We ran r2SCAN+rVV10 shifted to the HSE06 gap on Rb2(SH)Br (P21/m) and found that its photon energy at which the direct absorption coefficient reaches 1 μm⁻¹ is 4.64 eV, its calculated onset energy in excess of the band gap Eg is 0.09 eV, its photon energy at which the direct absorption coefficient reaches 10 μm⁻¹ is 5.80 eV, its α_direct at λ = 589 nm is 0.00 per μm and its ideal solar cell efficiency η (thickness L = 0.5 μm, direct absorption) is 0.0 %.

We ran r2SCAN shifted to the HSE06 gap on tetragonal O5TaV (P4/n) and found that its photon energy at which the direct absorption coefficient reaches 1 μm⁻¹ is 4.15 eV, its calculated onset energy in excess of the band gap Eg is 0.83 eV, its photon energy at which the direct absorption coefficient reaches 10 μm⁻¹ is 4.49 eV, its α_direct at λ = 589 nm is 0.00 per μm and its ideal solar cell efficiency η (thickness L = 0.5 μm, direct absorption) is 0.6 %.

We ran r2SCAN+U shifted to the HSE06 gap on triclinic Ba2Cl2NiO10Te4 (P-1) and found that its photon energy at which the direct absorption coefficient reaches 1 μm⁻¹ is 4.59 eV, its calculated onset energy in excess of the band gap Eg is 0.08 eV, its photon energy at which the direct absorption coefficient reaches 10 μm⁻¹ is 5.41 eV, its α_direct at λ = 589 nm is 0.00 per μm and its ideal solar cell efficiency η (thickness L = 0.5 μm, direct absorption) is 0.0 %.

We ran r2SCAN+rVV10 shifted to the HSE06 gap on tetragonal Cl5Cs2NbO (I4mm) and found that its photon energy at which the direct absorption coefficient reaches 1 μm⁻¹ is 3.68 eV, its calculated onset energy in excess of the band gap Eg is 0.36 eV, its photon energy at which the direct absorption coefficient reaches 10 μm⁻¹ is 4.21 eV, its α_direct at λ = 589 nm is 0.00 per μm and its ideal solar cell efficiency η (thickness L = 0.5 μm, direct absorption) is 0.6 %.

We ran r2SCAN shifted to the HSE06 gap on monoclinic La2NbO6Rb (C2/m) and found that its photon energy at which the direct absorption coefficient reaches 1 μm⁻¹ is 5.55 eV, its calculated onset energy in excess of the band gap Eg is 0.28 eV, its photon energy at which the direct absorption coefficient reaches 10 μm⁻¹ is 5.71 eV, its α_direct at λ = 589 nm is 0.00 per μm and its ideal solar cell efficiency η (thickness L = 0.5 μm, direct absorption) is 0.0 %.

When hexagonal Ba2O6RhTa (P63/mmc) is calculated with r2SCAN shifted to the HSE06 gap, the photon energy at which the direct absorption coefficient reaches 1 μm⁻¹ is 3.85 eV, the calculated onset energy in excess of the band gap Eg is 0.17 eV, the photon energy at which the direct absorption coefficient reaches 10 μm⁻¹ is 4.40 eV, the α_direct at λ = 589 nm is 0.00 per μm and the ideal solar cell efficiency η (thickness L = 0.5 μm, direct absorption) is 0.2 %.

We ran r2SCAN+rVV10 shifted to the HSE06 gap on triclinic C12H11NO4 (P-1) and found that its photon energy at which the direct absorption coefficient reaches 1 μm⁻¹ is 4.01 eV, its calculated onset energy in excess of the band gap Eg is 0.09 eV, its photon energy at which the direct absorption coefficient reaches 10 μm⁻¹ is 4.11 eV, its α_direct at λ = 589 nm is 0.00 per μm and its ideal solar cell efficiency η (thickness L = 0.5 μm, direct absorption) is 0.0 %.

We ran r2SCAN shifted to the HSE06 gap on monoclinic K3O8P2Pu (P21/m) and found that its photon energy at which the direct absorption coefficient reaches 1 μm⁻¹ is 3.70 eV, its calculated onset energy in excess of the band gap Eg is 0.06 eV, its photon energy at which the direct absorption coefficient reaches 10 μm⁻¹ is 6.59 eV, its α_direct at λ = 589 nm is 0.00 per μm and its ideal solar cell efficiency η (thickness L = 0.5 μm, direct absorption) is 0.4 %.

We ran r2SCAN+rVV10 shifted to the HSE06 gap on trigonal O6Se2Zr (P-3m1) and found that its photon energy at which the direct absorption coefficient reaches 1 μm⁻¹ is 5.57 eV, its calculated onset energy in excess of the band gap Eg is 0.16 eV, its photon energy at which the direct absorption coefficient reaches 10 μm⁻¹ is 5.84 eV, its α_direct at λ = 589 nm is 0.00 per μm and its ideal solar cell efficiency η (thickness L = 0.5 μm, direct absorption) is 0.0 %.

We ran r2SCAN+rVV10 shifted to the HSE06 gap on rhombohedral Cs3NbPoS3 (R3m) and found that its photon energy at which the direct absorption coefficient reaches 1 μm⁻¹ is 2.97 eV, its calculated onset energy in excess of the band gap Eg is 0.11 eV, its photon energy at which the direct absorption coefficient reaches 10 μm⁻¹ is 3.05 eV, its α_direct at λ = 589 nm is 0.00 per μm and its ideal solar cell efficiency η (thickness L = 0.5 μm, direct absorption) is 4.7 %.

When triclinic Li4O4Tc (P-1) is calculated with r2SCAN shifted to the HSE06 gap, the photon energy at which the direct absorption coefficient reaches 1 μm⁻¹ is 3.22 eV, the calculated onset energy in excess of the band gap Eg is 0.02 eV, the photon energy at which the direct absorption coefficient reaches 10 μm⁻¹ is 3.51 eV, the α_direct at λ = 589 nm is 0.00 per μm and the ideal solar cell efficiency η (thickness L = 0.5 μm, direct absorption) is 2.6 %.

When trigonal CeCs2O8P2 (P-3m1) is calculated with r2SCAN shifted to the HSE06 gap, the photon energy at which the direct absorption coefficient reaches 1 μm⁻¹ is 3.31 eV, the calculated onset energy in excess of the band gap Eg is 0.10 eV, the photon energy at which the direct absorption coefficient reaches 10 μm⁻¹ is 3.35 eV, the α_direct at λ = 589 nm is 0.00 per μm and the ideal solar cell efficiency η (thickness L = 0.5 μm, direct absorption) is 2.2 %.

When monoclinic O9P2Sr2V (Cc) is calculated with r2SCAN+U shifted to the HSE06 gap, the photon energy at which the direct absorption coefficient reaches 1 μm⁻¹ is 4.01 eV, the calculated onset energy in excess of the band gap Eg is 1.05 eV, the photon energy at which the direct absorption coefficient reaches 10 μm⁻¹ is 5.13 eV, the α_direct at λ = 589 nm is 0.00 per μm and the ideal solar cell efficiency η (thickness L = 0.5 μm, direct absorption) is 1.5 %.

We ran r2SCAN+rVV10 shifted to the HSE06 gap on monoclinic Ag2Rb2S4Si (C2/c) and found that its photon energy at which the direct absorption coefficient reaches 1 μm⁻¹ is 3.86 eV, its calculated onset energy in excess of the band gap Eg is 0.33 eV, its photon energy at which the direct absorption coefficient reaches 10 μm⁻¹ is 4.41 eV, its α_direct at λ = 589 nm is 0.00 per μm and its ideal solar cell efficiency η (thickness L = 0.5 μm, direct absorption) is 0.3 %.

When monoclinic DyLa2Rb3Se6 (C2/m) is calculated with r2SCAN+rVV10 shifted to the HSE06 gap (remark: 4f levels left out), the photon energy at which the direct absorption coefficient reaches 1 μm⁻¹ is 3.34 eV, the calculated onset energy in excess of the band gap Eg is 0.44 eV, the photon energy at which the direct absorption coefficient reaches 10 μm⁻¹ is 3.47 eV, the α_direct at λ = 589 nm is 0.00 per μm and the ideal solar cell efficiency η (thickness L = 0.5 μm, direct absorption) is 1.8 %.

When KNaSmTaO5 (P4/nmm) is calculated with r2SCAN shifted to the HSE06 gap (remark: 4f levels left out), the photon energy at which the direct absorption coefficient reaches 1 μm⁻¹ is 6.05 eV, the calculated onset energy in excess of the band gap Eg is 0.97 eV, the photon energy at which the direct absorption coefficient reaches 10 μm⁻¹ is 6.54 eV, the α_direct at λ = 589 nm is 0.00 per μm and the ideal solar cell efficiency η (thickness L = 0.5 μm, direct absorption) is 0.0 %.

When trigonal AmCs3O6Sb2 (P-3m1) is calculated with r2SCAN shifted to the HSE06 gap, the photon energy at which the direct absorption coefficient reaches 1 μm⁻¹ is 3.08 eV, the calculated onset energy in excess of the band gap Eg is 0.16 eV, the photon energy at which the direct absorption coefficient reaches 10 μm⁻¹ is 3.11 eV, the α_direct at λ = 589 nm is 0.00 per μm and the ideal solar cell efficiency η (thickness L = 0.5 μm, direct absorption) is 1.6 %.

We ran r2SCAN+U shifted to the HSE06 gap on RbMnMo2O8 (C2/m) and found that its photon energy at which the direct absorption coefficient reaches 1 μm⁻¹ is 4.18 eV, its calculated onset energy in excess of the band gap Eg is 0.82 eV, its photon energy at which the direct absorption coefficient reaches 10 μm⁻¹ is 4.46 eV, its α_direct at λ = 589 nm is 0.00 per μm and its ideal solar cell efficiency η (thickness L = 0.5 μm, direct absorption) is 0.2 %.

We ran r2SCAN+rVV10 shifted to the HSE06 gap on monoclinic C10H16Cl2Si2 (P21/c) and found that its photon energy at which the direct absorption coefficient reaches 1 μm⁻¹ is 5.31 eV, its calculated onset energy in excess of the band gap Eg is 0.01 eV, its photon energy at which the direct absorption coefficient reaches 10 μm⁻¹ is 5.36 eV, its α_direct at λ = 589 nm is 0.00 per μm and its ideal solar cell efficiency η (thickness L = 0.5 μm, direct absorption) is 0.0 %.

We ran r2SCAN+rVV10 shifted to the HSE06 gap on C19H19FeN (P21) and found that its photon energy at which the direct absorption coefficient reaches 1 μm⁻¹ is 4.57 eV, its calculated onset energy in excess of the band gap Eg is 0.10 eV, its photon energy at which the direct absorption coefficient reaches 10 μm⁻¹ is 4.62 eV, its α_direct at λ = 589 nm is 0.00 per μm and its ideal solar cell efficiency η (thickness L = 0.5 μm, direct absorption) is 0.0 %.

We ran r2SCAN shifted to the HSE06 gap on monoclinic F5OSSm3 (Pm) (remark: 4f levels left out) and found that its photon energy at which the direct absorption coefficient reaches 1 μm⁻¹ is 5.01 eV, its calculated onset energy in excess of the band gap Eg is 0.31 eV, its photon energy at which the direct absorption coefficient reaches 10 μm⁻¹ is 5.18 eV, its α_direct at λ = 589 nm is 0.00 per μm and its ideal solar cell efficiency η (thickness L = 0.5 μm, direct absorption) is 0.0 %.

When triclinic C10H12BrNO4 (P-1) is calculated with r2SCAN+rVV10 shifted to the HSE06 gap, the photon energy at which the direct absorption coefficient reaches 1 μm⁻¹ is 4.13 eV, the calculated onset energy in excess of the band gap Eg is 0.03 eV, the photon energy at which the direct absorption coefficient reaches 10 μm⁻¹ is 4.16 eV, the α_direct at λ = 589 nm is 0.00 per μm and the ideal solar cell efficiency η (thickness L = 0.5 μm, direct absorption) is 0.0 %.

We ran r2SCAN+U shifted to the HSE06 gap on Co5AlO8 (R-3m) and found that its photon energy at which the direct absorption coefficient reaches 1 μm⁻¹ is 3.49 eV, its calculated onset energy in excess of the band gap Eg is 0.12 eV, its photon energy at which the direct absorption coefficient reaches 10 μm⁻¹ is 3.66 eV, its α_direct at λ = 589 nm is 0.00 per μm and its ideal solar cell efficiency η (thickness L = 0.5 μm, direct absorption) is 1.3 %.

We ran r2SCAN+rVV10 shifted to the HSE06 gap on C16H8S4Se4 (P-1) and found that its photon energy at which the direct absorption coefficient reaches 1 μm⁻¹ is 3.56 eV, its calculated onset energy in excess of the band gap Eg is 0.14 eV, its photon energy at which the direct absorption coefficient reaches 10 μm⁻¹ is 3.68 eV, its α_direct at λ = 589 nm is 0.00 per μm and its ideal solar cell efficiency η (thickness L = 0.5 μm, direct absorption) is 1.0 %.

When orthorhombic CsF6FeSr (Imma) is calculated with r2SCAN+U shifted to the HSE06 gap, the photon energy at which the direct absorption coefficient reaches 1 μm⁻¹ is 5.70 eV, the calculated onset energy in excess of the band gap Eg is 0.83 eV, the photon energy at which the direct absorption coefficient reaches 10 μm⁻¹ is 6.28 eV, the α_direct at λ = 589 nm is 0.00 per μm and the ideal solar cell efficiency η (thickness L = 0.5 μm, direct absorption) is 0.0 %.

We ran r2SCAN shifted to the HSE06 gap on tetragonal Li8N2Se (I41md) and found that its photon energy at which the direct absorption coefficient reaches 1 μm⁻¹ is 3.10 eV, its calculated onset energy in excess of the band gap Eg is 0.10 eV, its photon energy at which the direct absorption coefficient reaches 10 μm⁻¹ is 4.01 eV, its α_direct at λ = 589 nm is 0.00 per μm and its ideal solar cell efficiency η (thickness L = 0.5 μm, direct absorption) is 3.5 %.

When monoclinic GaNa3S3 (P21/c) is calculated with r2SCAN shifted to the HSE06 gap, the photon energy at which the direct absorption coefficient reaches 1 μm⁻¹ is 4.07 eV, the calculated onset energy in excess of the band gap Eg is 0.09 eV, the photon energy at which the direct absorption coefficient reaches 10 μm⁻¹ is 4.56 eV, the α_direct at λ = 589 nm is 0.00 per μm and the ideal solar cell efficiency η (thickness L = 0.5 μm, direct absorption) is 0.0 %.

We ran r2SCAN+rVV10 shifted to the HSE06 gap on trigonal Br6NaNpPb (P-31c) and found that its photon energy at which the direct absorption coefficient reaches 1 μm⁻¹ is 4.66 eV, its calculated onset energy in excess of the band gap Eg is 1.06 eV, its photon energy at which the direct absorption coefficient reaches 10 μm⁻¹ is 4.92 eV, its α_direct at λ = 589 nm is 0.00 per μm and its ideal solar cell efficiency η (thickness L = 0.5 μm, direct absorption) is 0.1 %.

We ran r2SCAN shifted to the HSE06 gap on rhombohedral CaHfO3 (R-3c) and found that its photon energy at which the direct absorption coefficient reaches 1 μm⁻¹ is 6.20 eV, its calculated onset energy in excess of the band gap Eg is 0.34 eV, its photon energy at which the direct absorption coefficient reaches 10 μm⁻¹ is 6.50 eV, its α_direct at λ = 589 nm is 0.00 per μm and its ideal solar cell efficiency η (thickness L = 0.5 μm, direct absorption) is 0.0 %.

We ran r2SCAN shifted to the HSE06 gap on Cs2Sr(TeO3)2 (R-3m) and found that its photon energy at which the direct absorption coefficient reaches 1 μm⁻¹ is 4.96 eV, its calculated onset energy in excess of the band gap Eg is 0.12 eV, its photon energy at which the direct absorption coefficient reaches 10 μm⁻¹ is 4.99 eV, its α_direct at λ = 589 nm is 0.00 per μm and its ideal solar cell efficiency η (thickness L = 0.5 μm, direct absorption) is 0.0 %.

We ran r2SCAN shifted to the HSE06 gap on tetragonal O2Ti (I4/mmm) and found that its photon energy at which the direct absorption coefficient reaches 1 μm⁻¹ is 4.01 eV, its calculated onset energy in excess of the band gap Eg is 0.91 eV, its photon energy at which the direct absorption coefficient reaches 10 μm⁻¹ is 4.58 eV, its α_direct at λ = 589 nm is 0.00 per μm and its ideal solar cell efficiency η (thickness L = 0.5 μm, direct absorption) is 0.0 %.

When monoclinic O8Ta2Zn3 (C2/c) is calculated with r2SCAN shifted to the HSE06 gap, the photon energy at which the direct absorption coefficient reaches 1 μm⁻¹ is 5.62 eV, the calculated onset energy in excess of the band gap Eg is 0.15 eV, the photon energy at which the direct absorption coefficient reaches 10 μm⁻¹ is 5.82 eV, the α_direct at λ = 589 nm is 0.00 per μm and the ideal solar cell efficiency η (thickness L = 0.5 μm, direct absorption) is 0.0 %.